Crystal & Space group & Case & Method & Cell length a [Å] & c-axis length [Å] & Crystal density [g/cm3] & Average nearest-neighbor distance ⟨dNN⟩ [Å] & Minimum distance from In to its nearest neighbors [Å] & d_max from In to its first coordination shell [Å] \\
\hline
CoAuIn4 & R-3m & -2.4% equibiaxial strain in (10-10) & GGA-PBE & 4.598 & 21.97 & 9.088 & 2.658 & 2.580 & 3.226 \\